Within r2SCAN ΔSCF on r2SCAN+rVV10 geometries, a surface Al atom (bonded to 5 O, and to O of the adsorbate; 1.6 Å below the adsorbate-free surface's top heavy atom; one of 2 alike) beside reacted acetylacetone (enol) (split into C5H7O2 (on Al) and H (on O)) on hydroxylated α-Al₂O₃(11̄02) (4.1 terminal OH/nm², 4.1 bridging OH/nm²) (coverage 0.82 per nm²) (remark: other products may be lower) is found to have an Al 2p3/2 binding energy shift relative to the substrate peak of 0.53 eV, an Al 2p3/2 initial-state shift vs. the substrate line of 0.38 eV and an Al 2p3/2 final-state shift vs. the substrate line of 0.15 eV.
A surface Al atom (bonded to 3 N, and to O of the adsorbate; 1.8 Å below the adsorbate-free surface's top heavy atom) beside reacted acetic acid (split into C2H3O2 (on Al) and H (on O)) on (0001) face of AlN with three quarters of its outermost aluminum atoms bound to OH and the remainder to H₂O (coverage 1.00 per nm²) was studied in PBEsol ΔSCF on r2SCAN+rVV10 geometries (remark: its lab check passed, but had no case like this; the slab has an unscreened polarization field; the surface is metastable, as it has a lower form; the slab's own field lowers the top's lines by roughly 0.55 eV against the substrate's; other products may be lower), where its Al 2p3/2 binding energy shift relative to the substrate peak equals 0.16 eV.
Within RPBE ΔSCF on r2SCAN+rVV10 geometries, an Al atom (bonded to C and 2 Cl, and to Si of the surface) of intact adsorbed AlMeCl2 on bare NiSi (010) substrate (Pnma axes, b < a, c) (coverage 0.89 per nm²) (remark: not checked against measurements; the thin slab distorts; the surface is metastable, as it has a lower form; at best metastable, as a reacted form is lower) is found to have a core-level Al 2p3/2 binding-energy shift (relative to Al bonded to C and 2 Cl in gaseous AlMeCl2, after adding the adsorbate-free surface's work function) of -3.31 eV.
An Al atom (in AlCl; bonded to Cl, and to 3 O of the surface) of the adsorbed product of the step O-H* + O-AlMeCl* → (O)2AlCl* + CH4 (earlier: AlMe2Cl monomer binds at O-H and loses Me as CH4) on hydroxyl-covered hexagonal La₂O₃(0001) bearing 10.0 OH groups per square nanometer (coverage 0.83 per nm²) was studied in HSE06 ΔSCF on r2SCAN+rVV10 geometries (remark: not checked against measurements; one of several forms of this termination; the surface is metastable, as it has a lower form; the product may have lower forms; a little less sure, as it converged slowly), where its Al 2p3/2 XPS chemical shift vs. gas-phase Al(CH3)2Cl (its Al bonded to 2 C and Cl) equals -3.82 eV.
A surface Al atom (bonded to 6 Ni and 4 Al, and to Mg of the adsorbate; 0.1 Å below the adsorbate-free surface's top heavy atom) beside adsorbed MgCp2 (with a ligand detached from its metal) on bare NiAl(110) surface (coverage 1.08 per nm²) was studied in RPBE ΔSCF on r2SCAN+rVV10 geometries (remark: its lab check passed, but had no case like this; partly dissociated, with a bond stretched by over 18%), where its Al 2p3/2 binding energy shift relative to the substrate peak equals -0.11 eV.
Within RPBE ΔSCF on r2SCAN+rVV10 geometries, an Al atom (in C2H6Al; bonded to 2 C, and to 4 W of the surface) of the adsorbed product of the step AlHMe2 → AlMe2* + H* on clean (110) surface of tungsten (coverage 0.88 per nm²) (remark: not checked against measurements; the product may have lower forms) is found to have a core-level Al 2p3/2 binding-energy shift (relative to Al bonded to H and 2 C in gaseous AlHMe2, after adding the adsorbate-free surface's work function) of -2.76 eV.